compound  case  method  mean Si-N bond length between it and the substrate before the kick [angstrom]  mean internal Si-F bond length of the group before the kick [angstrom]  total QTAIM charge of the group prior to recoil [e]  net Bader charge of the kicked silicon atom prior to recoil [e]  mean Bader charge ⟨q_N⟩ of its bonding partners before the recoil [e]
initially bare β-Si3N4(10-10), then modified (added HF: 6.8 per nm²)  recoil ejection of SiF2 from the surface, SiF₂ recoiling as a unit along the outward normal, bound to the surface by 2 Si–N bonds, its Si initially 2.26 Å below the uppermost atom, 1.32 nm² supercell at 0 K  r2SCAN  1.73  1.60  1.47  3.16  -2.29